Simulation summary

PBEsol predicts that wurtzite Ga0.75Sc0.25N with Lu on 8.33% of the cation sites (stress-free, one quasi-random Ga32Sc12Lu4N48 cell) (remark: not checked against measurements) has an ε⊥^S (static, E ⊥ c) of 11.24 and a c-axis static dielectric constant, strain-clamped of 14.26. PBEsol predicts that Ti migration by the interstitial mechanism in BN (F-43m) (path: the lowest for long-range travel, charge +2) (remark: a rival form or path lies close; not checked against measurements) has a migration volume ΔVm = ∂Em/∂P of 0.3 Å³, a dE_m/dε for in-plane biaxial strain, (001) plane (ε > 0 in tension, min. over orientations) of -71 meV/%, a dE_m/dε for in-plane biaxial strain, (001) plane (ε > 0 in tension, max. over orientations) of 102 meV/%, a minimum strain derivative of the migration barrier over orientations, uniaxial stress along [110] (tensile strain positive) of -82 meV/% and an upper limit over orientations of the slope of hopping barrier versus tensile strain, uniaxial loading along [110] of 158 meV/%. r²SCAN+rVV10 gives BuPO3H2 adsorbed on bare Mo(110) (coverage 0.65 × 10¹⁴ cm⁻², molecular state) a slab deformation energy of 0.11 eV, an E(adsorbate in adsorbed geometry) − E(relaxed free adsorbate) of 0.37 eV, an interaction energy between the deformed adsorbate and the deformed surface of -2.53 eV and a nonlocal dispersion contribution to the adsorption energy of -0.63 eV. r2SCAN gives a Ga atom (bonded to 4 O; 3.47 Å from the defect) at interstitial H (charge +1; as a hydroxyl; nearest metals Ga at 2.4 Å, Zn at 2.5 Å, Zn at 2.6 Å, Zn at 3.1 Å and Ga at 3.2 Å) in amorphous In-Ga-Zn oxide (In:Ga:Zn = 5:1:3) (remark: not checked against measurements; a learned potential made the glass; includes a lasting rearrangement of the glass; without the cell's charged background, about 0.2 eV higher per unit of positive charge; with the core hole its sign may differ) a Ga 1s binding energy shift without final-state effects, relative to the Ga average in the defect-free film of -0.22 eV and an initial-state Ga 1s core-level binding energy shift relative to the same atom in the defect-free structure of -0.10 eV. PBE0-D3(BJ)/SMD//B3LYP-D4 with 12 explicit outer waters predicts that the reaction [Ge(HO2)(OH)4]⁻ + H2O ⇌ [Ge(HO2)(OH)5]²⁻ + H⁺ in aqueous solution (ligand, in any protonation state: peroxide) (remark: the same calculation in ωB97M-V/SMD missed its lab check; the method's mean absolute error on like measurements is 2.2 log units) has an acid dissociation constant (pKa) at 25 °C of 10.1. r²SCAN+rVV10 predicts that a freestanding (110)-oriented nonpolar Pbcn HfO2 thin film with a thickness of 4 cation layers (bare slab, Miller indices for a 4.9 × 5.7 × 5.2 Å cell) (remark: not checked against measurements; the k-mesh can miss a band edge) has a mean ionization potential (IP) of the top and bottom surfaces of 6.80 eV, an electron affinity referenced to the mean vacuum level of the two surfaces of 1.93 eV and a calculated bandgap energy (counting any surface states) of 4.87 eV. r²SCAN+rVV10 gives the reaction Cu* + Hacnac(g) → Cu vacancy holding 1 H + Cu(acnac)(g) (acnac = 4-iminopent-2-en-2-olate) at a top Cu atom (originally bonded to 1 O) on clean Cu2O(111) slab (1.24 nm^2 surface supercell) (remark: this method missed its lab check on which materials etch; its electronic state is in doubt) an overall reaction energy, normalized per atom removed of 1.60 eV. transition-state theory with Eckart tunneling on ωB97M-V//ωB97X-D3(BJ) gives the gas-phase ligand exchange RhCp(CO)2 + Al(CH3)3 → Rh(CH3)(CO)2 + Al(CH3)2Cp (remark: not checked against measurements; in ωB97M-V at 300 °C it's limited by the products' separation, so only an upper bound; part of the path wasn't followed, so the barrier may be higher) a common logarithm of the high-pressure limiting rate coefficient in cm³ molecule⁻¹ s⁻¹ at 100 °C of -29.4, a common logarithm of the high-pressure limiting rate coefficient in cm³ molecule⁻¹ s⁻¹ at 200 °C of -24.9, a common logarithm of the high-pressure limiting rate coefficient in cm³ molecule⁻¹ s⁻¹ at 300 °C of -22.1 and a common logarithm of the high-pressure limiting rate coefficient in cm³ molecule⁻¹ s⁻¹ at 400 °C of -20.6. LAK on r²SCAN geometries gives an O atom (bonded to 2 In and 1 Ga at 1.82 to 2.30 Å) in amorphous indium gallium zinc oxide with an atomic ratio of In:Ga:Zn = 4:1:1 (defect-free quenched configuration #3) (remark: such values missed their lab check; a learned potential made the glass) a C_Q(¹⁷O) of 4.23 MHz. scalar-relativistic MP2 gives a pair of neutral O and Ba atoms in vacuum (lowest state identified, atoms colliding head-on, vs. initial relative kinetic energy) (remark: not checked against measurements) a turning-point distance for a collision energy of 1000 eV of 0.4774 Å and a turning-point distance for a collision energy of 3000 eV of 0.312 Å. HSE06 on r²SCAN geometries predicts that an In atom (bonded to 6 O; 3.54 Å from the defect) at an O vacancy holding one H (charge -1; as H on metal; the missing O was bonded to 4 In; nearest metals In at 2.2 Å, In at 2.2 Å, In at 2.2 Å, In at 2.3 Å and In at 3.6 Å) in amorphous indium gallium zinc oxide with an atomic ratio of In:Ga:Zn = 10:1:1 (remark: such values missed their lab check, which had only other elements; a learned potential made the glass; it may ionize in a larger cell; metals trap two of the electrons, and in HSE06 such forms are almost never as stable as charge +1) has a C_Q(¹¹⁵In) of -236 MHz. HSE06 + transition-state theory with a kT/h prefactor gives regular O atom near the a-SiO2/a-InGaZnO4 interface (1.5 Å into the amorphous SiO2 from interface 2, total charge +1, reaction: among the atoms of O-H, a step that breaks Ga-O, Zn-O, Zn-O and O-H and forms Ga-O and O-H) (remark: one path at one site in one model; a more direct path may be much lower; an end point may not be fully relaxed; more than one step, with one saddle converged; not checked against measurements) a log10 of the reverse-reaction rate per second with zero-point vibrational energy correction, 125 °C of -0.1 and a log10 of the reverse-reaction rate per second with zero-point vibrational energy correction, 400 °C of 5.4. PBEsol predicts that Mn at the Σ5 (310)[001] symmetric tilt grain boundary in fcc Cu (one solute atom per 0.81 nm²) (remark: only its sign in r2SCAN was checked against measurements) has a Δ(2γ_int) per solute atom in the Rice-Wang model, solute at its most stable site on either fracture surface (negative = embrittling) of 0.49 eV. HSE06 on r²SCAN+rVV10 geometries gives an unsupported (010) nanosheet comprising 6 cationic layers of m-ZrO2 (P21/c) (H2O adsorbed on both faces, 3 per 27 Å² on each) (remark: the same calculation in r2SCAN+rVV10 missed its lab check) a surface energy per unit area (mean of both faces, relative to the crystal and free H2O at 0 K) of -0.39 J/m2 and a total-energy change on adsorption per H2O added to the pristine slab (negative if stabilizing) of -0.938 eV. optB88-vdW//rev-vdW-DF2 gives an adlayer of NH2 on Si-terminated PtSi(011) (axes b < a < c) (1.58 nm² cell) (remark: not checked against measurements; lies above a mixture of thinner and denser layers in rev-vdW-DF2) a ΔEf per adsorbate at 5.7 nm^-2 vs. NH3(g) and H2(g), mean of -1.06 eV and a ΔEf per adsorbate at 6.3 nm^-2 vs. NH3(g) and H2(g), mean of -0.96 eV. LDA + Kubo-Greenwood on PBEsol geometries predicts that random substitution of titanium by aluminum in Ti (P6_3/mmc, no. 194) (6.2 defects per 100 lattice sites, static lattice, directionally averaged) (remark: not checked against measurements) has a residual resistivity ρ0 of 92.8 μΩ-cm and a concentration-normalised residual resistivity of the defects of 15 μΩ cm per % of sites. LAK on r²SCAN geometries gives an O atom (neighbours Ga at 1.84 Å (which has 4 O), Ga at 1.92 Å (3 O), In at 2.14 Å (5 O); 3.29 Å from the defect) at an O vacancy holding one H (charge -1; as H on metal; the missing O was bonded to 3 Ga; nearest metals Ga at 1.6 Å, Ga at 1.8 Å, Ga at 2.1 Å, Ga at 3.4 Å and Ga at 3.6 Å) in amorphous indium gallium zinc oxide with an atomic ratio of In:Ga:Zn = 1:3:2 (remark: such values missed their lab check; a learned potential made the glass; metals trap two of the electrons, and in HSE06 such forms are almost never as stable as charge +1) a C_Q(¹⁷O) of 3.70 MHz and a quadrupolar asymmetry of 0.49. optB88-vdW//r²SCAN+rVV10 predicts that Hf(NO3)4 adsorbed on β-Si3N4(0001) with 6.0 OH/nm² and 6.0 NH/nm² (simulation cell cross-section 1.50 nm²) (remark: not checked against measurements; includes a surface proton's move; the slab has a lower form) has an E_ads of the molecule (negative = bound) of -1.87 eV. LDA gives a superlattice of alternating rutile TiO2 and SiO2 layers in the (001) orientation (2/1 cation-plane stacking, stress-free, P21/c symmetry, parent rutile axes (a ≤ b)) (remark: not checked against measurements) an a-axis length of 4.418 Å, a length of lattice vector b of 4.419 Å, a c-axis length of 2.850 Å, a volume per f.u. of 27.82 Å³ and a maximum deviation of the cell angles from 90° of 0.1 °. G0W0@r²SCAN + r²SCAN+rVV10 relaxation energies gives a Ge-for-S substitution in 3R-MoS2 (site 3a, first coordination shell 3 × Mo, average site–Mo distance 2.40 Å) (remark: not converged with the cell's size; not checked against measurements) an acceptor level (1−/0) above Ev of 0.24 eV and a double acceptor level (2−/1−) above Ev of 0.98 eV. HSE06 on r²SCAN geometries gives an In atom (with a share of the trapped electrons; neighbours O at 2.11, 2.14, 2.32 and 2.47 Å; nearest metal Ga at 2.64 Å; 1.71 Å from the defect) at an O vacancy (charge 0; the missing O was bonded to 1 In and 2 Ga; nearest metals Ga at 1.6 Å, In at 1.7 Å, Ga at 2.5 Å, Zn at 3.0 Å and Ga at 3.5 Å) in low-density amorphous structure of InGaZnO4 at 5.53 grams per cubic centimetre (remark: such values missed their lab check, which had only other elements; a learned potential made the glass; the sign means little, as η is near 1) a C_Q(¹¹⁵In) of 239 MHz and a quadrupolar asymmetry of 0.93. r²SCAN-D4//ωB97X-D3(BJ) predicts that gaseous RuF(CO)2⁺ (singlet, cation of: dicarbonylfluororuthenium) (remark: a ground state's spin is unsure) has a singlet–triplet electronic energy gap (ET − ES) of 0.18 eV. r²SCAN + Boltzmann transport gives ZrSi2-type Ge2Lu (remark: this method missed its lab check) an a-axis phonon-limited resistivity at 373 K of 28.2 μΩ-cm, a phonon-limited electrical resistivity along b at 373 K of 58.8 μΩ-cm, a ρph along the c axis at 373 K of 21.0 μΩ-cm and a phonon-limited electrical resistivity at 373 K, averaged over directions of 30.0 μΩ-cm. r2SCAN predicts that a Ga atom (with a share of the trapped electrons; neighbours O at 1.78, 1.92 and 2.02 Å; nearest metal Ga at 2.34 Å; 3.4 Å from the defect) at interstitial H (charge -1; as a hydroxyl; nearest metals Ga at 2.5 Å, In at 2.7 Å, In at 3.0 Å, In at 3.0 Å and In at 3.3 Å) in amorphous In-Ga-Zn oxide (In:Ga:Zn = 3:1:1) (remark: a learned potential made the glass; it may ionize in a larger cell; metals trap two of the electrons, and in HSE06 such forms are almost never as stable as charge +1; includes a lasting rearrangement of the glass) has a change in s-orbital occupation in the atomic sphere relative to the same atom in the defect-free structure of 0.16. RPBE//rev-vdW-DF2 gives the reaction Cu(dmap)* + H* → Cu* + Hdmap* on Al-terminated θ-CuAl2(001) (Hdmap: 1-dimethylamino-2-propanol, dmap: 1-dimethylamino-2-propoxide) (remark: the saddle is only one stage's, and another may be higher; DFT didn't follow the whole path) an activation barrier from reactants adsorbed at infinite separation of 1.64 eV. r²SCAN+rVV10 predicts that HCl adsorbed on Ge(110)-(1×1)-H with monolayer H termination of the top Ge atoms (coverage 0.74 × 10¹⁴ cm⁻², molecular state) has a slab deformation energy of 0.01 eV, an E(adsorbate in adsorbed geometry) − E(relaxed free adsorbate) of 0.00 eV, an interaction energy between the deformed adsorbate and the deformed surface of -0.16 eV, a nonlocal dispersion contribution to the adsorption energy of -0.08 eV, a ΔZPVE upon adsorption of 0.03 eV and a highest normal-mode wavenumber of the adsorbate in the harmonic approximation of 2782 cm^-1. PBEsol gives Sc9Ni5Ge8 (Immm) (r2SCAN structure, axes a < b < c) an average carrier speed at the Fermi level of 2.62 ×10⁵ m/s. r2SCAN predicts that an O atom (bonded to 2 Ga and 1 Zn; 2.90 Å from the defect) at an O vacancy (charge +2; the missing O was bonded to 3 Ga; nearest metals Ga at 2.3 Å, Ga at 2.3 Å, Ga at 2.6 Å, Ga at 2.8 Å and Ga at 3.5 Å) in amorphous gallium-zinc oxide (5:1 Ga:Zn) (remark: such values missed their lab check; a learned potential made the glass) has a C_Q(¹⁷O) of -3.67 MHz and a quadrupolar asymmetry of 0.74. r²SCAN on HSE06 geometries predicts that the Ga vacancy adjacent to an Al-for-Ga substitution in GaN (charge -1, spin 1, about C1 symmetry, nucleus: Ga with 4 N at 1.92 to 1.95 Å, 1.93 Å from the atom with the most spin) (remark: the isotropic part lacks core polarization; in a test radical the isotropic part was over 25% off the all-electron value) has a Fermi contact term for ⁶⁹Ga of -48.7 MHz and a Ga-69 dipolar hyperfine constant A_dip (A∥ = A_iso + 2A_dip) of 1.46 MHz. PBEsol ΔSCF on r²SCAN geometries gives an In-for-Sn substitution adjacent to a F-for-O substitution in rutile O2Sn (charge 0, atom: F with 2 Sn at 2.15 to 2.16 Å, 1 In at 2.29 Å and 1 O at 2.67 Å, part of the defect) (remark: such values missed their lab check, which had only other elements) a F 1s core-level shift with respect to F_O in the +1 charge state of -0.54 eV. HSE06 gives an interstitial F atom in 3C-CSi (F-43m, no. 216) (remark: this charge state isn't settled) a closest fluorine–carbon distance, charge state +1 of 1.51 Å and a closest fluorine–silicon distance, charge state -1 of 1.88 Å. transition-state theory on ωB97M(2)//PBE0-D3(BJ) gives the gas-phase reaction InMe2(vinyl) → InHMe2 + C2H2 (remark: not checked against measurements) a log10[k∞(200 °C)/s⁻¹] of -11.1, a log10[k∞(300 °C)/s⁻¹] of -6.8 and a log10[k∞(400 °C)/s⁻¹] of -3.8.